Computed values

NbS₃SeW (P3m1, #156), +3% (0001) biaxial strain; GFN1-xTB (tight binding) (remark: doubtful: it relaxed to a cell whose proportions differ from the given one's by over 8%); atomic volume 18 A^3/atom